Calculated properties

Compound & Space group & Method & Birefringence & Refractive index & observed \\
\hline
Zr3GeO8 & I-42m & r2SCAN, of the electrons alone, at long wavelengths & 0.086 & 2.189 & - \\
lanthanum zirconate & Fd$\bar{3}$m & HSE06, of the electrons alone, at long wavelengths & 0.000 & 2.045 & - \\
yttrium orthoaluminate & Pbcm & r2SCAN, of the electrons alone, at long wavelengths & 0.030 & 1.975 & YAlO3 (Pnma): size of the birefringence = 0.017 (single crystal, at 589 nm), refractive index = 1.95 (298 K, Ce-activated) \\
Al3 Ga1 Lu2 O12 Sc2 & P$\bar{1}$ & HSE06, of the electrons alone, at long wavelengths & 0.039 & 1.964 & - \\
double perovskite tricalcium tungstate & - & HSE06, of the electrons alone, at long wavelengths & 0.033 & 1.948 & - \\
rock-salt barium oxide & - & r2SCAN, of the electrons alone, at long wavelengths & 0.000 & 1.970 & refractive index = 1.98 (at 589.3 nm, 293 K) \\
La2O2(SeO4) & C2/c & HSE06, of the electrons alone, at long wavelengths & 0.055 & 1.897 & - \\
gadolinium borate & Pnma & HSE06, on the structure from r2SCAN, of the electrons alone, at long wavelengths & 0.080 & 1.859 & GdBO3 (phase not stated): refractive index = 1.822 (at 589 nm, middle principal value) \\
tetragonal dysprosium niobate & - & r2SCAN, of the electrons alone, at long wavelengths & 0.068 & 2.110 & - \\
perovskite yttrium scandate & - & HSE06, of the electrons alone, at long wavelengths & 0.047 & 2.018 & - \\
BaAl2O4 & P63/mcm & r2SCAN, of the electrons alone, at long wavelengths & 0.008 & 1.711 & BaAl2O4 (P63): refractive index = 1.683 (at 589 nm) \\
Al1 Ga1 Nd1 O6 Tb1 & P$\bar{1}$ & HSE06, of the electrons alone, at long wavelengths & 0.032 & 1.997 & - \\